compound & space group & case & theory & remark & result \\
\hline
ZrPtS$_4$ & P2/m, no. 10 & -1.5% uniaxial deformation along [010] & DFT-PBEsol & - & orientationally averaged effective hole mass (harmonic average) 0.524 m_e \\
InGaO$_3$ & R3c, no. 161 & (11$\bar{2}$0) in-plane biaxial strain of +3% & DFT-PBE & doubtful & orientationally averaged effective hole mass (harmonic average) 2.296 m_e \\
In2AlGaAs4 & Pm & - & DFT-PBEsol & doubtful: the gap is so narrow that the bands may be inverted & orientationally averaged effective hole mass (harmonic average) 0.055 m_e \\
YScTaNbO$_8$ & P2, no. 3 & -1.2% uniaxial deformation along [001] & DFT-r2SCAN & - & orientationally averaged effective hole mass (harmonic average) 1.949 m_e; total energy per atom referenced to zero strain 1.322 meV atom⁻¹; uniaxial stress (+ tensile, − compressive) -2.659 GPa \\
ScTaO$_4$ & P2$_1$/c, no. 14 & (001) in-plane biaxial strain of -1.2% & DFT-PBE & doubtful & orientationally averaged effective hole mass (harmonic average) 1.473 m_e \\
HfSiC$_2$ & P3m1, no. 156 & - & rev-vdW-DF2 & - & orientationally averaged effective hole mass (harmonic average) 1.081 m_e \\
Na$_2$H$_2$SbCl & Pm, no. 6 & - & DFT-PBE & doubtful & orientationally averaged effective hole mass (harmonic average) 0.654 m_e \\
Zr$_3$N$_2$O$_3$ & Cmc2$_1$, no. 36 & (001) in-plane biaxial strain of -0.75% & DFT-r2SCAN & - & orientationally averaged effective hole mass (harmonic average) 1.891 m_e; total energy per atom referenced to zero strain 2.086 meV atom⁻¹; average in-plane normal stress (+ tensile, − compressive) -2.884 GPa \\
Mg$_2$Be$_2$TeSe$_3$ & R3m, no. 160 & - & DFT-PBEsol & - & orientationally averaged effective hole mass (harmonic average) 0.415 m_e; Hill shear modulus 22.46 GPa; E$_{VRH}$ 59.07 GPa; C$_{11}$ 83.18 GPa; C$_{12}$ 33.66 GPa \\
NaH$_4$GaO$_4$ & P2/m, no. 10 & - & PBE+D3(BJ) & doubtful & orientationally averaged effective hole mass (harmonic average) 1.484 m_e \\
GeSiO$_4$ & P2$_1$/c, no. 14 & +2.25% uniaxial deformation along [001] & PBE+D3 & - & orientationally averaged effective hole mass (harmonic average) 1.388 m_e \\
Sr2HfTiO6 & P4/mmm & - & DFT (LDA) & doubtful & orientationally averaged effective hole mass (harmonic average) 1.196 m_e \\